transition-state theory on HSE06-D3(BJ)//r2SCAN+rVV10 gives H2O adsorbed on a full inhibitor layer of pivalic acid (bound by tBuCOOH + OH* → C5H9O2* + H2O; 2.8 per nm²) on a-SiO2 with an OH site density of 4.1 sites/nm² (surface cell area 1.45 nm²) (remark: r2SCAN+rVV10 missed its lab check on layers' densities and losses; one patch of a glass that a learned potential made; the slab has a lower form) a k_B T² d ln k_des/dT for molecular desorption at 250 °C of 0.34 eV, a log10 of the rate constant for non-dissociative desorption in s⁻¹ at 150 °C of 10.5, a log10 of the rate constant for non-dissociative desorption in s⁻¹ at 250 °C of 11.3, a log10 of the rate constant for non-dissociative desorption in s⁻¹ at 350 °C of 11.8 and a log10 of the rate constant for non-dissociative desorption in s⁻¹ at 450 °C of 12.1.